Computed values

Formula; Symmetry; Theory; Result
Gd3 O6 Y1; R-3, rhombohedral; r²SCAN; min. optical phonon freq. (Γ point) 77 cm⁻¹
Cu5 I6 Li1; P3m1, trigonal; r²SCAN+rVV10; "min. optical phonon freq. (Γ point) 8 cm⁻¹; highest zone-centre vibrational wavenumber excluding the longitudinal-optical (LO) shift 375 cm⁻¹"
copper tantalum selenide; I-42m, tetragonal; r²SCAN+rVV10; "min. optical phonon freq. (Γ point) 49 cm⁻¹; ω_max(Γ) with LO–TO splitting 278 cm⁻¹; polar coupling factor 1/ε(∞) − 1/ε(0) 0.0131"
Nd5 O12 V2; C2/m, monoclinic; r²SCAN; "min. optical phonon freq. (Γ point) -284 cm⁻¹; highest zone-centre vibrational wavenumber excluding the longitudinal-optical (LO) shift 712 cm⁻¹"
Ga1 Mn2 O6 Pa1; R3, rhombohedral; r²SCAN; min. optical phonon freq. (Γ point) 117 cm⁻¹
Ca1 Fe1 La1 Mo1 O6; P21, monoclinic; r²SCAN+U; min. optical phonon freq. (Γ point) 93 cm⁻¹
Lu1 Mo1 O4; C2/c, monoclinic; r²SCAN+U; min. optical phonon freq. (Γ point) 111 cm⁻¹
MnReF6; R-3; r²SCAN+U; min. optical phonon freq. (Γ point) 108 cm⁻¹